With DD-PBE0 on HSE06 geometries, we obtain for Ge on Si's site next to Ge on Si's site in β-Si3N4 [P63/m] (charge -1, spin 1/2, about C1 symmetry, nucleus: Si with 4 N at 1.65 to 1.74 Å, 3.02 Å from the atom with the most spin) (remark: this charge is never the stable one; the isotropic part lacks core polarization) an isotropic hyperfine constant a(²⁹Si) of -41.3 MHz and a ²⁹Si anisotropic hyperfine parameter b (with A∥ = a + 2b) of -4.37 MHz.
With r2SCAN on HSE06 geometries, we obtain for the Ge_Si-Se_Si associate in Si (charge +1, spin 1/2, about C3v symmetry, nucleus: Si with 4 Si at 2.35 to 2.36 Å, 3.67 Å from the atom with the most spin, mean of 3 alike) (remark: probably depends on the cell's size; the isotropic part lacks core polarization) an isotropic hyperfine constant a(²⁹Si) of -9.96 MHz and a ²⁹Si anisotropic hyperfine parameter b (with A∥ = a + 2b) of -0.61 MHz.
Calculations on the Be_Si-P_C associate in 4H-SiC [P63mc] (4H polytype, charge 0, spin 1/2, on the hexagonal site of Si and the quasi-cubic site of C, about C1 symmetry, nucleus: Si with 4 C at 1.86 to 1.90 Å, 4.56 Å from the atom with the most spin) with DD-PBE0 on HSE06 geometries (remark: the isotropic part lacks core polarization) yield an isotropic hyperfine constant a(²⁹Si) of -9.65 MHz and a ²⁹Si anisotropic hyperfine parameter b (with A∥ = a + 2b) of -2.88 MHz.